Simulation summary

| Crystal | Space group | System | Method | Lowest static mode wavenumber in the superlattice at 300 K from SCPH using an r2SCAN-corrected machine-learned force field [1/cm] | SCPH static frequency of the lowest cell-doubling phonon at 300 K with an r2SCAN-corrected MLIP [1/cm] | Static-limit frequency of the softest q = 0 optical phonon at 300 K from SCPH with a machine-learned force field corrected to r²SCAN [1/cm] | Anharmonicity measure σ including zero-point motion at 300 K from SCPH with an r2SCAN-corrected potential | Volume at 300 K from SCPH with an r2SCAN-corrected machine-learned potential [Å^3/atom] | Vibrational free energy F_vib at T = 300 K (SCPH, r²SCAN-corrected ML potential) [meV per atom] |
|---|---|---|---|---|---|---|---|---|---|
| Be2ScF7 | Pa-3 | temperature: 300 | self-consistent phonons (a learned potential corrected by r2SCAN, on DFT's structure as the potential relaxed it when warm) | -8 | -8 | 50 | 0.30 | 14.71 | 39.7 |
| K35F39 | P2/m | temperature: 300 | self-consistent phonons (a learned potential corrected by r2SCAN+rVV10, on DFT's structure as the potential relaxed it when warm) | 18 | 60 | 18 | 0.65 | 19.99 | -18.6 |